Computed values

monoclinic HfO2 (space group P21/c, no. 14), Cu interstitial (Cu_i), charge +2, spin 1/2, about Ci symmetry, nucleus: Hf with 7 O at 2.04 to 2.23 Å and 1 Cu at 2.55 Å, 2.55 Å from the atom with the most spin, mean of 2 alike by HSE06 (remark: hardly checked against measurements for such a metal; the isotropic part lacks core polarization) => ¹⁷⁷Hf principal hyperfine coupling constant (smallest in magnitude) -4.99 MHz, principal component of A(¹⁷⁷Hf) with the second-largest magnitude -5.36 MHz, ¹⁷⁷Hf principal hyperfine coupling constant (largest in magnitude) -6.12 MHz
Hf1 O4 Si1 (space group I41/amd, no. 141), Si vacancy defect (Vac_Si), charge 0, spin 1, about C1 symmetry, nucleus: Hf with 8 O at 1.97 to 2.36 Å, 4.19 Å from the atom with the most spin by HSE06 (remark: a lower, rearranged state exists; the state is in doubt; the isotropic part lacks core polarization) => ¹⁷⁷Hf principal hyperfine coupling constant (smallest in magnitude) 5.46 MHz, principal component of A(¹⁷⁷Hf) with the second-largest magnitude 5.51 MHz, ¹⁷⁷Hf principal hyperfine coupling constant (largest in magnitude) 7.39 MHz
Hf1 O4 Zr1 (space group Pc, no. 7), C-vacancy pair (C_O–Vac_O), polar orthorhombic phase, Hf and Zr in alternate (001) planes, charge +1, spin 1/2, on the O site with 2 Hf and 2 Zr at a mean 2.19 Å and the O site with 2 Hf and 2 Zr at a mean 2.19 Å, about C1 symmetry, nucleus: Hf with 7 O at 2.03 to 2.26 Å, 4.45 Å from the atom with the most spin by HSE06 (remark: this charge is never the stable one; the isotropic part lacks core polarization) => ¹⁷⁷Hf principal hyperfine coupling constant (smallest in magnitude) 15.4 MHz, principal component of A(¹⁷⁷Hf) with the second-largest magnitude 15.6 MHz, ¹⁷⁷Hf principal hyperfine coupling constant (largest in magnitude) 19.6 MHz